DFT results

[PET-OMat-S (machine-learned potential)] L21 FeCo2Si, +1.5% biaxial strain in the (001) plane: volume per atom = 11.2 Å³ per atom
[DFT-r2SCAN] BiZn2SbO6 in R-3: volume per atom = 13.1 Å³ per atom
[DFT-PBEsol] Hf2GaSb3 in P-4m2, at 1.5 GPa: volume per atom = 21.2 Å³ per atom
[DFT-PBEsol] PtPdMg2H8 in C2/m: volume per atom = 8.9 Å³ per atom